- HfN (Fm-3m), iodine interstitial, ground-state site, kick-out geometry with I on the N site, I neighbors: 6 Hf and 12 N, matrix N shifted off-lattice: DFT (r2SCAN) Bader charge of I -0.82 e, Bader volume of I 21.8 Å³